First-principles data

Task: estimate the PBE result for cubic PbZrO3 (Pm-3m).
Answer: computed band gap 2.34 eV

Q: What does HSE06 give for Ga$_{2}$ScN$_{3}$ (P6$_{3}$mc, hexagonal) (+2.4% uniaxial strain along [11-20])?
A: The computed band gap is 3.09 eV.